According to transition-state theory on optB88-vdW//r2SCAN+rVV10, bis(ethylcyclopentadienyl)ruthenium adsorbed on a full inhibitor layer of butylphosphonic acid (bound by BuPO3H2 → PC4H10O3* + ½ H2; 5.4 per nm²), less one molecule per cell, on bare Cu(111) slab (cell footprint 1.48 nm², gas pressure set to 10 Pa) (remark: not checked against measurements; the reference layer relaxed to a lower form; with estimated vibrations) has a base-10 logarithm of the equilibrium fractional coverage of the intact adsorbate at 250 °C, without reactions of -8.5. According to transition-state theory on HSE06-D3(BJ)//r2SCAN+rVV10, bis(tert-butylimido)bis(dimethylamido)molybdenum adsorbed on a full inhibitor layer of bis(dimethylamino)dimethylsilane (bound by SiMe2(NMe2)2 + H* → SiC4H12N* + C2H7N; 2.1 per nm²), less one molecule per cell, on non-crystalline SiO<sub>2</sub> with 4.1 surface OH groups per square nanometer (cell footprint 1.45 nm², gas pressure set to 10 Pa) (remark: not checked against measurements; one patch of a glass that a learned potential made; the reference layer relaxed to a lower form; the slab has a lower form; with estimated vibrations) has a base-10 logarithm of the equilibrium fractional coverage of the intact adsorbate at 250 °C, without reactions of -7.1. At the transition-state theory on rev-vdW-DF2//r2SCAN+rVV10 level, MoF6 adsorbed on a full inhibitor layer of pyridine (bound by pyridine → C5H4N* + ½ H2; 4.7 per nm²), less one molecule per cell, on bare W(110) slab (cell footprint 1.48 nm², gas pressure set to 10 Pa) (remark: not checked against measurements; it binds more strongly between the inhibitors; the adsorbed precursor is ionized, so this holds only at about one per cell; with estimated vibrations) shows a base-10 logarithm of the equilibrium fractional coverage of the intact adsorbate at 400 °C, without reactions of 0.0. At the transition-state theory on rev-vdW-DF2//r2SCAN+rVV10 level, (benzene)(1,3-cyclohexadiene)ruthenium adsorbed on a full inhibitor layer of acetylacetone (enol) (bound by Hacac → C5H7O2* + ½ H2; 3.4 per nm²) on bare TiN(100) (1.78 nm² cell, gas at 10 Pa) (remark: not checked against measurements; its electronic state is in doubt; with estimated vibrations) shows a base-10 logarithm of the equilibrium fractional coverage of the intact adsorbate at 250 °C, without reactions of -9.8.